Within DFT-PBEsol, a neutral magnesium-site vacancy in triclinic Mg₂Pt₃Pd₈ (space group P1̄, triclinic) (pure-element reservoirs, 26-atom supercell) is found to have a ΔEf of 3.45 eV.
tetragonal SnC₆Si (space group I4̄, tetragonal) was studied in DFT (r2SCAN), where its average electron effective mass equals 0.75 m0.
the hexagonal TiPdIn(101̄0) surface (space group P6̄2m, hexagonal) (11.0 Å thick) was studied in DFT-PBEsol, where its surface energy σ equals 1.63 J m⁻².
Within DFT (LDA), Br substituting for S (site 3 of 5) in Zr2Sn3S5Se5 (space group P3m1) (1 in 15) (remark: doubtful: it includes the strain energy of another functional's geometry) is found to have a substitutional energy of -0.24 eV.
Within DFT-PBEsol, a neutral nitrogen-site vacancy in hexagonal Hf₄ZnAlN₂ (space group P6̄m2, hexagonal) (supercell size: 32 atoms) is found to have a density of electronic states g(E) within roughly 0.4 eV on either side of the Fermi level of 0.438 states/eV per atom.
Within DFT-PBEsol, a (110)-oriented film of La₄Sc (~8 Å thick ({100} of the parent cubic lattice), outermost La replaced by Gd) is found to have a work function of 3.14 eV.
Within DFT (LDA), a (100)-oriented film of Ca₂Pd₂Bi (approximately 8 Å thick, indexed in the unit cell of the ordered structure) (remark: doubtful) is found to have a density of electronic states g(E) within roughly 0.2 eV on either side of the Fermi level of 0.389 states/eV per atom.
Within HSE03, a 2D sheet of rhombohedral BiSbTe₃ (space group R3m, rhombohedral) (1 layer thick) (remark: doubtful) is found to have an ionisation energy of 5.40 eV.
Within DFT-PBEsol, NaGaTe2 (space group C2/m) is found to have a density of electronic states g(E) within roughly 0.4 eV on either side of the Fermi level of 0.371 states/eV per atom.
Within N12, tetragonal CaPd₄Zn₂ (space group I4/mmm, tetragonal) is found to have an E_f of -0.49 eV atom⁻¹.
rhombohedral Li₁₂Ta₃BiO₁₆ (space group R3m, rhombohedral) was studied in DFT-PBEsol, where its excess enthalpy over a mechanical mixture of I4̄3m Li₃BiO₄ and I4̄3m Li₃TaO₄ equals 1.746 meV per atom.
Within DFT (r2SCAN), a neutral scandium-site vacancy in orthorhombic Sc₂CrSbO₈ (space group Cmmm, orthorhombic) (supercell size: 24 atoms) is found to have an average outward relaxation of the first-neighbor shell around the defect of 0.085 Å and a largest atomic shift in the host crystal of 0.305 Å.
The (110) surface of Sc2HfCu (space group P4/mmm) (8.9 Å film) was studied in hybrid DFT (HSE06), where its density of electronic states g(E) within roughly 0.2 eV on either side of the Fermi level equals 0.825 states/eV per atom.
Pd7Al3 (space group C2/m) was studied in MEAM (force field), where its bulk modulus B equals 171 GPa.
monoclinic CdHg₂Te₃ (space group Cc, monoclinic) was studied in MACE-MPA-0 (machine-learned potential), where its volume per atom equals 36.9 Å3/atom.
Within rMS-RPBEl, hexagonal Hf₃N (space group P6₃22, hexagonal) is found to have an E_f of -0.91 eV atom⁻¹.